Simulation summary

| Compound | System | Method | Result |
|---|---|---|---|
| w-AlN with 18.8% Ge and 6.25% compensating vacancies on the cation sublattice | stress-free, one quasi-random Al36Ge9N48 cell | r²SCAN+rVV10 | mean Bader charge on Al atoms 2.50 e; mean Bader charge on Ge atoms 2.09 e; mean Bader charge on N atoms -2.27 e |
| wurtzite AlN with Cr on 33.3% of the cation sites | stress-free, one quasi-random Al32Cr16N48 cell | r²SCAN+rVV10 | mean Bader charge on Al atoms 2.50 e; mean Bader charge on Cr atoms 1.55 e; mean Bader charge on N atoms -2.18 e |